DFT results

| Crystal | Symmetry | Case | experiment | Theory | Remark | Result |
|---|---|---|---|---|---|---|
| hafnium zirconium nitride (Hf6Zr2N) | Fm-3m, No. 225 | neutral Hf vacancy, supercell of 36 atoms | - | DFT-PBEsol | - | density of states N(E) averaged over approximately EF ± 0.4 eV 1.024 states/eV per atom |
| Zr6ON | P312, No. 149 | - | - | vdW-DF3-opt1 | - | V/N 18 Å³ per atom |
| Rh4CuZnGa2 intermetallic | P4/mmm, No. 123 | Pb on the Ga site (site 2 of 2), 1 of 8 replaced | - | HSEsol | - | density of states N(E) averaged over approximately EF ± 0.4 eV 0.339 states/eV per atom |
| Ga6Se5S | - | Te on the Se site (site 4 of 5) in a sheet, 1 of 15 replaced | - | DFT-r2SCAN | - | lattice parameter a 3.760 Å; unit-cell parameter b 19.53 Å; thickness between the outermost atoms 5.014 Å; avg. dopant–NN distance (3 neighbors) 2.626 Å; change in the in-plane area per atom 0.956 % |
| vanadium tungsten germanide (V6WGe) | Pm-3, No. 200 | neutral antisite W on the vanadium sublattice, relative to the pure elements, supercell of 32 atoms | - | SevenNet-l3i5 (machine-learned potential) | - | E_f 0.0 eV |
| ordered Sc0.2In0.6Ga0.2N | Imm2, No. 44 | - | - | MACE-MPA-0 (machine-learned potential) | - | GH 45.91 GPa; Young's modulus (Voigt–Reuss–Hill average) 121.5 GPa; ν (Hill average) 0.323; longitudinal wave velocity of the polycrystalline aggregate 5.454 km/s; polycrystalline shear wave velocity 2.789 km/s; Debye temperature from elastic wave velocities 378.1 K |
| yttrium hafnium phosphide (Y2HfP3) | C2/m, No. 12 | - | - | DFT-PBEsol | - | calculated band gap Eg 0.0 eV |
| ordered FeIrMnAl0.5Ga0.5 | P-4m2, No. 115 | - | - | DFT-PBEsol | - | V/N 13 Å³ per atom |
| ordered In0.5Ga0.5As | P4/mmm, No. 123 | - | In0.5Ga0.5As (alloy, F-43m): band gap = 0.81 eV | DFT-HSE06 | - | calculated band gap Eg 0.0 eV |
| TiTaMn | I4mm | - | - | DFT-PBEsol | - | softest optical mode frequency at q = 0 (negative if unstable) 183.5 1/cm |
| AlSnS2 | R-3m | (11-20) surface, 6.9 Å film | - | BLYP | - | WF 5.2 eV |
| uranium lead oxide (UPbO4) | Pbcm, No. 57 | Ca on the Pb site, 1 of 4 replaced | - | HISS | - | calculated max. energy gap near EF 4.208 eV; calculated HOMO-LUMO energy gap ΔEHL 4.208 eV |
| ordered Ga0.75Al0.25P0.25Sb0.75 | P3m1, No. 156 | (11-20) slab, film 4.2 angstroms in thickness | - | DFT-PBEsol | - | E_vac − E_CBM 3.8 eV |
| ordered Sn0.5Si2Ge1.5C | Imm2, No. 44 | (100) slab, film 5.2 angstroms in thickness | - | DFT-PBEsol | - | surface energy σ 1.1 J m⁻² |
| zirconium hafnium sulfide (ZrHf2S) | Cmcm, No. 63 | - | - | DFT-r2SCAN | - | V/N 19 Å³ per atom |
| tetragonal rutile tin(IV) oxide | - | Lu on the Sn site, 1 of 8 replaced | undoped SnO2 (P42/mnm): band gap = 3.5 eV (approximate) | SOGGA11 | - | calculated max. energy gap near EF 1.876 eV; calculated HOMO-LUMO energy gap ΔEHL 0.000 eV |
| barium ruthenium aluminum oxide (Ba2RuAlO6) | Fm-3m, No. 225 | - | - | DFT-r2SCAN | not the ground state | formation energy -2.5 eV/atom |
| ordered ZnS0.75Te0.25 | Amm2, No. 38 | P on the Te site, 1 of 4 replaced | - | vdW-DF2 | doubtful: it includes the strain energy of another functional's geometry | substitution energy E_sub 0.5 eV |
| Sc2PdCu2 intermetallic | - | (110) film, thickness: approx. 12 Å, indexing: ordered cell, substitution: Ni for outermost Cu | - | HSE12 | - | calculated band gap Eg 0.0 eV |
| CaZn2AlSi | I-4m2 | neutral Ca vacancy, 25-atom cell | - | MS-B86bl | - | density of states N(E) averaged over approximately EF ± 0.4 eV 0.272 states/eV per atom |
| MgCo4Ga3 | R-3m | (11-20) surface, 6.1 Å film | - | DFT-PBEsol | - | WF 4.6 eV |
| sodium iridium lead oxide (NaIrPb2O6) | R3, No. 146 | neutral antisite Pb on the Na sublattice, relative to the pure elements, supercell of 40 atoms | - | DFT (LDA) | doubtful: it includes the strain energy of another functional's geometry | E_f 1.1 eV |
| m-hafnium dioxide | - | (110) slab, film 10.8 angstroms in thickness | HfO2 (phase not stated): electron affinity = 2.5 eV | DFT-PBEsol | - | E_vac − E_CBM 2.0 eV |
| CaVAs2O8 | C2/m | (100) surface, 12.0 Å film | - | HSEsol | - | calculated band gap Eg 0.0 eV |
| PtSeTe | P3m1 | neutral Te vacancy, 27-atom cell, from the pure elements | - | rev-vdW-DF2 | - | E_f 2.3 eV |
| beryllium zinc telluride (BeZnTe2) | Pna21, No. 33 | (010) slab, film 4.1 angstroms in thickness | - | HSE06+BSE | - | ground-state direct-exciton binding energy 1.095 eV; optical gap (lowest bright exciton) 2.432 eV |
| tungsten molybdenum nitride (WMo5N6) | R32, No. 155 | - | - | DFT-PBEsol | - | density of states N(E) averaged over approximately EF ± 0.4 eV 0.543 states/eV per atom |
| RuPtNi2Al2 intermetallic | P4mm, No. 99 | neutral antisite Pt on the Al sublattice (8-fold site), relative to the pure elements, supercell of 24 atoms | - | DFT-r2SCAN | - | E_f 1.0 eV |
| ordered NiNb2S4Te0.5Se1.5 | P1, No. 1 | - | - | r2SCAN+D3(BJ) | - | mean interatomic distance between tellurium and its 3 nearest neighbouring atoms 2.702 Å |
| Zr2FePd intermetallic | P4/mmm, No. 123 | (110) slab, film 9.0 angstroms in thickness | - | DFT-r2SCAN | - | net magnetization 0.1 μB/atom |
| magnesium tantalum titanium nitride (Mg4Ta3TiN8) | R-3m, No. 166 | neutral Ta vacancy, supercell of 32 atoms | - | DFT-r2SCAN | - | density of states N(E) averaged over approximately EF ± 0.4 eV 0.158 states/eV per atom |
| NaIBr2 | P63/mmc, No. 194 | (11-20) slab, film 11.5 angstroms in thickness | - | DFT-HSE06 | - | mean nearest-neighbour distance 2.769 Å; film thickness t from the outermost nuclear positions 9.484 Å; shortest nearest-neighbor distance 2.696 Å |